Relaxed structures from a DFT study of Os on Hf's site at the I2 stacking fault on (0001) in Hf (P63/mmc)

They can include metastable forms and reference structures, such as a clean host or a free molecule. Learned potentials proposed many of the starting structures, and made any amorphous part.

A guest at one site (Hf119Os), relaxed in r2SCAN:
120
Lattice="9.5955 -5.54 0 0 11.08 0 -1.5993 -0.9233 25.3368" pbc="T T T"
Hf 1.546 -0.891 2.394
Hf 0.018 1.794 2.396
Hf 8.053 4.628 2.395
Hf 6.386 -3.685 2.456
Hf 4.784 -0.915 2.451
Hf 7.996 -0.928 2.468
Hf 3.219 1.863 2.486
Hf 6.408 1.867 2.468
Hf 1.589 4.599 2.468
Hf 4.803 4.621 2.467
Hf -0.003 7.363 2.487
Hf 3.186 7.396 2.451
Hf 0.016 -0.009 4.922
Hf 4.804 -2.774 4.974
Hf 8.006 -2.778 4.963
Hf 3.184 -0.011 4.967
Hf 6.391 0.001 4.972
Hf 1.589 2.769 4.978
Hf 4.795 2.773 4.993
Hf 7.991 2.778 4.978
Hf -0.004 5.54 4.993
Hf 3.194 5.543 4.972
Hf 6.408 5.535 4.963
Hf 1.601 8.327 4.968
Hf 6.401 -3.694 7.514
Hf 1.598 -0.921 7.509
Hf 4.794 -0.919 7.513
Hf 7.993 -0.928 7.514
Hf 3.195 1.845 7.518
Hf 6.4 1.846 7.52
Hf -0.003 1.851 7.513
Hf 1.603 4.616 7.519
Hf 4.801 4.624 7.514
Hf 7.993 4.619 7.513
Hf 0 7.392 7.519
Hf 3.193 7.389 7.513
Hf 4.797 -2.77 10.063
Hf 7.996 -2.77 10.065
Hf -0.001 -0.001 10.053
Hf 3.199 0.001 10.065
Hf 6.394 -0.001 10.065
Hf 1.597 2.77 10.065
Hf 4.794 2.769 10.066
Hf 7.995 2.772 10.066
Hf -0.002 5.541 10.067
Hf 3.197 5.542 10.065
Hf 6.395 5.54 10.064
Hf 1.598 8.311 10.065
Hf 7.997 -4.618 12.635
Hf 3.2 -1.847 12.637
Hf 6.396 -1.846 12.638
Hf 1.599 0.924 12.635
Hf 4.797 0.924 12.637
Hf 7.996 0.923 12.636
Hf 0 3.696 12.639
Hf 3.198 3.695 12.638
Hf 6.396 3.695 12.637
Hf 1.599 6.464 12.638
Hf 4.796 6.466 12.637
Hf -0.002 9.236 12.639
Hf 6.398 -3.695 15.187
Hf 1.599 -0.923 15.187
Hf 4.795 -0.925 15.189
Hf 7.992 -0.921 15.187
Hf -0.003 1.844 15.187
Hf 3.194 1.848 15.187
Hf 6.396 1.849 15.188
Hf 1.599 4.619 15.189
Hf 4.797 4.616 15.188
Hf 7.994 4.617 15.195
Hf -0.002 7.386 15.187
Hf 3.198 7.387 15.189
Hf 7.994 -4.616 17.733
Hf 6.393 -1.852 17.731
Hf 3.196 -1.843 17.732
Hf 1.597 0.922 17.726
Hf 4.801 0.922 17.724
Hf 7.997 0.929 17.725
Hf 0.004 3.693 17.725
Hf 3.202 3.7 17.731
Hf 6.396 3.697 17.733
Hf 1.596 6.466 17.731
Hf 4.801 6.462 17.73
Hf -0.003 9.236 17.734
Hf 7.993 -0.924 20.234
Hf -0.009 1.847 20.247
Hf 3.197 1.85 20.235
Hf 6.392 1.855 20.248
Hf 6.407 -3.702 20.263
Hf 1.585 -0.933 20.259
Hf 4.793 -0.922 20.255
Hf 1.595 4.62 20.256
Hf 4.81 4.612 20.263
Hf 8.014 4.607 20.303
Hf 0.001 7.404 20.257
Hf 3.205 7.382 20.253
Hf 1.62 0.94 22.75
Hf 7.994 0.899 22.749
Hf 8.016 -4.673 22.84
Hf 6.397 -1.852 22.769
Hf 3.186 -1.838 22.785
Hf 4.811 0.943 22.769
Hf -0.009 3.675 22.769
Hf 3.205 3.699 22.77
Hf 6.457 3.706 22.841
Hf 1.586 6.473 22.785
Hf 4.788 6.471 22.781
Hf -0.053 9.264 22.841
Hf 6.334 -3.672 25.284
Hf 1.548 -0.871 25.281
Hf 4.796 -0.89 25.283
Hf 7.995 -0.934 25.282
Hf 0.017 1.801 25.282
Hf 3.207 1.852 25.282
Hf 6.445 1.854 25.282
Hf 1.57 4.601 25.282
Hf 4.749 4.661 25.284
Os 7.391 4.968 25.282
Hf -0.071 7.404 25.282
Hf 3.159 7.409 25.282

A guest at one site (Hf119Os), relaxed in r2SCAN:
120
Lattice="9.5955 -5.54 0 0 11.08 0 -1.5993 -0.9233 25.3368" pbc="T T T"
Hf 1.566 -0.875 2.397
Hf 0.006 1.791 2.396
Hf 8.039 4.667 2.396
Hf 6.379 -3.678 2.487
Hf 4.781 -0.917 2.47
Hf 8.002 -0.933 2.452
Hf 3.227 1.862 2.487
Hf 6.408 1.855 2.468
Hf 1.604 4.607 2.452
Hf 4.825 4.623 2.47
Hf 0.006 7.379 2.457
Hf 3.198 7.395 2.469
Hf 0.004 0.025 4.924
Hf 4.799 -2.768 4.994
Hf 8.015 -2.771 4.969
Hf 3.196 -0.002 4.979
Hf 6.402 0 4.973
Hf 1.587 2.769 4.968
Hf 4.803 2.772 4.994
Hf 8.001 2.789 4.964
Hf 3.2 5.54 4.973
Hf 6.405 5.538 4.98
Hf 0.003 5.553 4.975
Hf 1.601 8.329 4.965
Hf 6.405 -3.689 7.521
Hf 1.605 -0.922 7.514
Hf 4.803 -0.914 7.52
Hf 7.999 -0.923 7.515
Hf 0.005 1.85 7.51
Hf 3.2 1.851 7.52
Hf 6.409 1.851 7.515
Hf 1.605 4.617 7.514
Hf 4.803 4.626 7.521
Hf 8 4.619 7.514
Hf 0.005 7.397 7.515
Hf 3.196 7.392 7.515
Hf 4.802 -2.766 10.068
Hf 8 -2.765 10.066
Hf 0.003 0.006 10.054
Hf 3.201 0.004 10.067
Hf 6.402 0.004 10.066
Hf 1.604 2.776 10.067
Hf 4.799 2.774 10.068
Hf 7.999 2.775 10.065
Hf 0.004 5.546 10.065
Hf 3.2 5.545 10.066
Hf 6.402 5.545 10.068
Hf 1.603 8.316 10.066
Hf 8.001 -4.613 12.64
Hf 3.205 -1.842 12.64
Hf 6.402 -1.841 12.639
Hf 1.603 0.929 12.637
Hf 4.802 0.928 12.639
Hf 8.001 0.927 12.638
Hf 0.004 3.701 12.638
Hf 3.202 3.698 12.638
Hf 6.402 3.697 12.639
Hf 1.603 6.468 12.639
Hf 4.801 6.469 12.638
Hf 0.003 9.241 12.637
Hf 6.4 -3.689 15.188
Hf 1.6 -0.919 15.188
Hf 4.803 -0.918 15.19
Hf 8 -0.917 15.19
Hf 3.201 1.848 15.188
Hf 0.004 1.852 15.188
Hf 6.401 1.852 15.19
Hf 1.6 4.621 15.19
Hf 4.803 4.62 15.189
Hf 7.999 4.621 15.197
Hf 0.002 7.394 15.189
Hf 3.203 7.388 15.188
Hf 8.001 -4.614 17.736
Hf 3.204 -1.837 17.726
Hf 6.401 -1.845 17.732
Hf 1.6 0.928 17.727
Hf 4.809 0.929 17.732
Hf 8.001 0.933 17.732
Hf 0.005 3.695 17.733
Hf 3.202 3.703 17.726
Hf 6.403 3.697 17.734
Hf 1.596 6.469 17.732
Hf 4.806 6.467 17.726
Hf 0.003 9.237 17.735
Hf 1.598 -0.925 20.249
Hf 3.204 1.849 20.236
Hf 4.806 4.614 20.249
Hf 3.2 7.389 20.236
Hf 6.416 -3.694 20.259
Hf 4.803 -0.922 20.257
Hf 8 -0.91 20.254
Hf -0.012 1.845 20.26
Hf 6.402 1.867 20.264
Hf 1.602 4.618 20.257
Hf 8 4.643 20.304
Hf 0.002 7.406 20.264
Hf 8 -4.672 22.842
Hf 6.403 -1.856 22.787
Hf 3.182 -1.839 22.77
Hf 1.629 0.939 22.752
Hf 4.81 0.933 22.771
Hf 8.002 0.917 22.782
Hf 0.005 3.685 22.787
Hf 3.226 3.701 22.77
Hf 6.442 3.745 22.843
Hf 1.598 6.472 22.771
Hf 4.779 6.48 22.751
Hf -0.035 9.285 22.842
Hf 6.381 -3.758 25.283
Hf 3.193 -3.682 25.284
Hf 1.572 -0.879 25.284
Hf 4.773 -0.935 25.284
Hf 0.023 1.782 25.282
Hf 6.416 1.788 25.285
Hf 3.212 1.859 25.284
Hf -1.596 4.578 25.284
Hf 1.632 4.605 25.284
Hf 4.831 4.661 25.284
Hf -0.01 7.326 25.285
Os -1.593 9.463 25.284

A guest at one site (Hf119Os), relaxed in r2SCAN:
120
Lattice="9.5955 -5.54 0 0 11.08 0 -1.5993 -0.9233 25.3368" pbc="T T T"
Hf 3.171 0.055 0.027
Hf 1.641 2.739 0.024
Hf 4.73 2.76 0.028
Hf 6.392 -3.725 2.476
Hf 1.572 -0.879 2.477
Hf 4.856 -0.943 2.474
Hf 8.029 -0.946 2.474
Os 3.793 1.497 2.486
Hf 0.042 1.794 2.475
Hf 6.438 1.801 2.473
Hf 1.663 4.6 2.475
Hf 4.743 4.614 2.477
Hf 7.978 4.61 2.475
Hf 0.022 7.402 2.476
Hf 3.192 7.399 2.475
Hf 3.175 0.052 4.915
Hf 1.646 2.738 4.911
Hf 4.736 2.756 4.914
Hf 4.791 -2.765 4.989
Hf 8 -2.777 4.972
Hf -0.03 -0.016 5.005
Hf 6.401 -0.008 4.976
Hf 7.982 2.765 4.989
Hf 0.004 5.531 4.972
Hf 6.378 5.522 4.989
Hf 3.191 5.565 5.006
Hf 1.601 8.326 4.989
Hf 6.396 -3.696 7.511
Hf 1.601 -0.924 7.517
Hf 4.782 -0.917 7.502
Hf 7.982 -0.919 7.51
Hf 0.009 1.857 7.504
Hf 3.174 1.856 7.458
Hf 6.381 1.851 7.502
Hf 1.591 4.598 7.506
Hf 4.796 4.61 7.516
Hf 7.99 4.613 7.528
Hf -0.002 7.383 7.511
Hf 3.196 7.387 7.528
Hf 4.793 -2.769 10.06
Hf 7.992 -2.773 10.059
Hf -0.009 0.001 10.064
Hf 3.193 -0.004 10.059
Hf 6.391 -0.002 10.058
Hf 1.594 2.768 10.054
Hf 4.795 2.769 10.057
Hf 7.988 2.765 10.06
Hf -0.004 5.538 10.06
Hf 3.189 5.54 10.065
Hf 6.391 5.542 10.066
Hf 1.59 8.306 10.065
Hf 7.992 -4.616 12.634
Hf 3.194 -1.844 12.632
Hf 6.392 -1.848 12.63
Hf 1.594 0.922 12.63
Hf 4.794 0.922 12.628
Hf 7.991 0.922 12.632
Hf -0.003 3.69 12.632
Hf 3.195 3.692 12.63
Hf 6.389 3.69 12.631
Hf 1.593 6.461 12.634
Hf 4.792 6.462 12.635
Hf -0.006 9.233 12.634
Hf 6.39 -3.693 15.184
Hf 1.592 -0.924 15.182
Hf 4.793 -0.925 15.182
Hf 7.989 -0.926 15.182
Hf -0.005 1.844 15.184
Hf 3.192 1.844 15.179
Hf 6.39 1.845 15.183
Hf 1.592 4.615 15.181
Hf 4.791 4.615 15.183
Hf 7.988 4.615 15.183
Hf -0.007 7.385 15.184
Hf 3.19 7.386 15.184
Hf 7.99 -4.617 17.725
Hf 3.192 -1.846 17.726
Hf 6.391 -1.846 17.726
Hf 1.595 0.923 17.734
Hf 4.791 0.924 17.726
Hf 7.989 0.921 17.726
Hf -0.007 3.694 17.725
Hf 3.193 3.691 17.725
Hf 6.394 3.692 17.725
Hf 1.596 6.462 17.724
Hf 4.793 6.465 17.726
Hf -0.004 9.235 17.725
Hf 4.787 -0.922 20.25
Hf 1.592 4.611 20.245
Hf 4.788 4.618 20.245
Hf 7.992 4.618 20.246
Hf -0.011 7.387 20.245
Hf 6.393 -3.697 20.251
Hf 1.594 -0.924 20.252
Hf 7.993 -0.926 20.251
Hf -0.005 1.844 20.254
Hf 3.193 1.844 20.252
Hf 6.387 1.84 20.251
Hf 3.195 7.392 20.251
Hf 8.003 -4.606 22.788
Hf 3.18 -1.838 22.793
Hf 6.384 -1.842 22.782
Hf 1.575 0.933 22.834
Hf 4.778 0.93 22.794
Hf 7.993 0.92 22.786
Hf -0.009 3.676 22.788
Hf 3.197 3.684 22.779
Hf 6.393 3.691 22.765
Hf 1.596 6.464 22.765
Hf 4.796 6.463 22.786
Hf 0.003 9.235 22.779
Hf 3.192 -3.686 25.291
Hf 6.403 -3.702 25.306
Hf 4.802 -0.931 25.301
Hf 6.383 1.841 25.291
Hf -1.593 4.608 25.306
Hf 1.595 4.641 25.271
Hf 4.777 4.597 25.29
Hf 7.969 4.601 25.271
Hf 0.002 7.406 25.29

A guest at one site (Hf119Os), relaxed in r2SCAN:
120
Lattice="9.5955 -5.54 0 0 11.08 0 -1.5993 -0.9233 25.3368" pbc="T T T"
Hf 6.404 -3.696 2.486
Hf 1.62 -0.921 2.494
Hf 4.78 -0.905 2.488
Hf 7.99 -0.93 2.464
Hf 3.184 1.838 2.55
Hf 0.012 1.864 2.494
Hf 6.394 1.854 2.479
Hf 1.606 4.592 2.488
Hf 4.802 4.611 2.479
Hf 7.993 4.615 2.477
Hf 0.001 7.394 2.486
Hf 3.189 7.384 2.464
Hf 4.794 -2.763 4.976
Hf 8.006 -2.777 5.006
Hf -0.027 -0.016 4.978
Hf 6.428 -0.015 4.966
Hf 4.771 2.755 4.999
Hf 7.972 2.756 5.005
Hf 0.004 5.533 4.976
Hf 6.373 5.525 5.005
Hf 3.201 5.575 4.966
Hf 1.598 8.322 5.006
Hf 3.196 0.051 5.08
Hf 1.642 2.742 5.08
Hf 6.37 -3.713 7.514
Hf 4.847 -0.955 7.491
Hf 1.545 -0.89 7.512
Hf 8.02 -0.932 7.527
Hf 0.002 1.783 7.512
Hf 6.274 1.784 7.53
Hf 4.682 4.541 7.53
Hf 7.955 4.593 7.532
Hf 1.597 4.675 7.491
Hf -0.03 7.373 7.514
Hf 3.203 7.411 7.527
Os 3.429 1.98 7.996
Hf 3.224 0.047 9.928
Hf 1.652 2.769 9.928
Hf 8.015 -2.785 10.04
Hf 1.595 8.333 10.04
Hf 4.818 -2.748 10.058
Hf -0.013 -0.008 10.063
Hf 6.419 -0.012 10.067
Hf 4.837 2.793 10.103
Hf 7.99 2.755 10.055
Hf 0.029 5.546 10.058
Hf 6.381 5.541 10.055
Hf 3.199 5.565 10.067
Hf 7.999 -4.608 12.632
Hf 6.418 -1.856 12.631
Hf 3.207 -1.832 12.597
Hf 1.62 0.935 12.59
Hf 4.804 0.918 12.619
Hf 8.008 0.93 12.633
Hf 0.017 3.693 12.597
Hf 3.197 3.701 12.619
Hf 1.602 6.486 12.631
Hf 4.809 6.47 12.633
Hf 0.008 9.231 12.632
Hf 6.419 3.706 12.657
Hf 6.406 -3.694 15.176
Hf 1.612 -0.913 15.156
Hf 4.804 -0.922 15.165
Hf 8.015 -0.925 15.166
Hf 6.402 1.843 15.174
Hf 0.015 1.853 15.156
Hf 3.206 1.851 15.165
Hf 1.604 4.622 15.165
Hf 4.797 4.623 15.174
Hf 8.009 4.624 15.181
Hf 0.004 7.395 15.176
Hf 3.206 7.404 15.166
Hf 8.006 -4.609 17.712
Hf 3.205 -1.84 17.705
Hf 6.404 -1.841 17.707
Hf 1.605 0.927 17.703
Hf 4.804 0.927 17.709
Hf 8.004 0.927 17.711
Hf 0.009 3.696 17.705
Hf 3.205 3.697 17.709
Hf 6.404 3.697 17.71
Hf 1.607 6.466 17.707
Hf 4.804 6.468 17.711
Hf 0.011 9.238 17.712
Hf 6.401 -3.691 20.233
Hf 1.603 -0.919 20.232
Hf 4.803 -0.922 20.23
Hf 8 -0.922 20.231
Hf 0.006 1.848 20.232
Hf 3.201 1.848 20.23
Hf 6.401 1.849 20.233
Hf 1.602 4.62 20.23
Hf 4.802 4.618 20.233
Hf 8 4.619 20.23
Hf 0.005 7.389 20.233
Hf 3.201 7.389 20.231
Hf 8.002 -4.616 22.766
Hf 3.2 -1.846 22.765
Hf 6.403 -1.843 22.763
Hf 1.605 0.926 22.768
Hf 4.798 0.928 22.764
Hf 8 0.922 22.767
Hf 0.002 3.694 22.765
Hf 3.203 3.691 22.764
Hf 6.405 3.698 22.765
Hf 1.605 6.466 22.763
Hf 4.799 6.467 22.767
Hf 0.003 9.238 22.766
Hf 3.201 -3.688 25.293
Hf 6.4 -3.698 25.286
Hf -1.595 -0.921 25.293
Hf 1.599 -0.918 25.295
Hf 4.796 -0.922 25.279
Hf 0.005 1.844 25.295
Hf 3.192 1.843 25.289
Hf 6.396 1.845 25.287
Hf -1.593 4.617 25.293
Hf 1.599 4.614 25.279
Hf 4.796 4.616 25.287
Hf -0.003 7.392 25.286

A guest at one site (Hf119Os), relaxed in r2SCAN:
120
Lattice="9.5955 -5.54 0 0 11.08 0 -1.5993 -0.9233 25.3368" pbc="T T T"
Hf 6.397 -3.691 2.473
Hf 1.609 -0.918 2.477
Hf 4.798 -0.906 2.498
Hf 7.989 -0.909 2.473
Hf 3.2 1.849 2.473
Hf 0.001 1.865 2.472
Hf 6.406 1.857 2.48
Hf 1.607 4.631 2.474
Hf 4.799 4.635 2.497
Hf 7.988 4.621 2.477
Hf 0.001 7.409 2.491
Hf 3.191 7.397 2.48
Hf 4.798 -2.767 4.999
Hf 7.966 -2.737 4.97
Hf -0.001 -0.015 4.976
Hf 3.174 0.012 5.02
Hf 6.397 0.023 5.014
Hf 1.628 2.802 4.971
Hf 4.796 2.773 4.998
Hf 7.985 2.79 5.021
Hf -0.001 5.533 4.993
Hf 3.197 5.564 5.015
Hf 6.42 5.551 5.018
Hf 1.609 8.33 5.023
Hf 0 1.884 7.421
Hf 6.38 -3.676 7.537
Hf 7.993 -0.908 7.543
Hf 3.219 1.866 7.536
Hf 1.603 4.632 7.544
Hf 0 7.356 7.518
Hf 1.514 -0.871 7.615
Hf 4.79 -0.929 7.554
Hf 6.383 1.869 7.558
Hf 4.807 4.611 7.554
Hf 8.079 4.666 7.613
Hf 3.214 7.409 7.559
Os -0.004 0.399 9.588
Hf 8.028 -2.851 10.045
Hf 1.563 2.685 10.046
Hf 4.821 -2.815 10.101
Hf 3.237 -0.049 10.089
Hf 6.398 -0.015 10.089
Hf 4.77 2.724 10.101
Hf 7.987 2.752 10.057
Hf -0.001 5.547 10.082
Hf 3.196 5.524 10.089
Hf 6.356 5.492 10.088
Hf 1.607 8.29 10.057
Hf 7.983 -4.632 12.612
Hf 6.433 -1.871 12.633
Hf 1.613 0.909 12.613
Hf 4.784 0.891 12.648
Hf 8 0.957 12.629
Hf 0 3.722 12.639
Hf 3.163 3.668 12.632
Hf 4.812 6.431 12.649
Hf 1.597 6.496 12.629
Hf 0 9.256 12.578
Hf 3.241 -1.88 12.662
Hf 6.354 3.66 12.661
Hf 1.59 -0.926 15.134
Hf -0.001 1.838 15.12
Hf 8.003 4.613 15.133
Hf -0.001 7.414 15.145
Hf 6.417 -3.71 15.156
Hf 4.804 -0.941 15.187
Hf 7.999 -0.922 15.178
Hf 3.177 1.83 15.156
Hf 6.396 1.832 15.189
Hf 1.596 4.617 15.178
Hf 4.788 4.597 15.186
Hf 3.197 7.373 15.189
Hf 8.002 -4.621 17.708
Hf 6.398 -1.85 17.709
Hf 3.192 -1.846 17.713
Hf 1.594 0.918 17.707
Hf 4.798 0.923 17.71
Hf 8.001 0.921 17.709
Hf 0.001 3.683 17.708
Hf 3.198 3.691 17.709
Hf 6.405 3.693 17.712
Hf 1.595 6.46 17.708
Hf 4.8 6.462 17.71
Hf 0.001 9.233 17.702
Hf 6.396 -3.693 20.227
Hf 1.596 -0.922 20.227
Hf 4.797 -0.923 20.231
Hf 7.996 -0.925 20.229
Hf 0.001 1.847 20.224
Hf 3.196 1.844 20.226
Hf 6.394 1.846 20.231
Hf 1.596 4.618 20.231
Hf 4.798 4.616 20.23
Hf 7.996 4.615 20.226
Hf 0 7.389 20.227
Hf 3.196 7.385 20.228
Hf 7.996 -4.615 22.756
Hf 3.199 -1.845 22.762
Hf 6.399 -1.841 22.763
Hf 1.603 0.929 22.763
Hf 4.796 0.929 22.763
Hf 7.997 0.926 22.76
Hf -0.001 3.699 22.764
Hf 3.198 3.695 22.761
Hf 6.399 3.699 22.763
Hf 1.601 6.468 22.763
Hf 4.795 6.469 22.763
Hf 0 9.237 22.761
Hf 7.996 -6.454 25.29
Hf 3.196 -3.681 25.289
Hf 6.398 -3.688 25.278
Hf 1.603 -0.919 25.283
Hf 4.79 -0.918 25.286
Hf 7.995 -0.911 25.287
Hf 6.401 1.849 25.284
Hf -0.002 1.852 25.278
Hf 3.199 1.859 25.289
Hf 1.605 4.624 25.286
Hf 4.793 4.621 25.282
Hf -0.005 7.389 25.284
